Computed values

formula, symmetry, case, theory, remark, result
Ru₂In₃Pb, "Fmmm, no. 69", -, PET-OMAD-S (machine-learned potential), -, Hill shear modulus 51.20 GPa; VRH Young's modulus 131.8 GPa; highest Gamma-point phonon wavenumber of the calculated cell 244.1 cm⁻¹; Hill-averaged Poisson ratio 0.287; polycrystalline longitudinal sound velocity 4.193 km s⁻¹; aggregate shear-wave velocity VS 2.291 km s⁻¹
Pd₆ZnIn₅(010), "C2/m, no. 12", 6.8 Å thick film, PBEsol, "doubtful: the k-mesh, or the interpolation on it, may be too coarse", electronic DOS in a window of about ±0.2 eV centered on the Fermi energy 0.390 states/eV per atom
CdHgZn₂S₄, "Pm, no. 6", "neutral S vacancy (V_S) (next to 1 Cd, 2 Hg and 1 Zn), pure-element reservoirs, 32-atom supercell", SevenNet-0 (machine-learned potential), -, energy of formation 1.17 eV
SrP₄, "P-1, no. 2", "K at the Sr position (K_Sr), sublattice concentration 1/6", HSE06, -, calculated widest DOS gap near the Fermi level EF 0.886 eV; calculated E_gap (HOMO-LUMO) 0.000 eV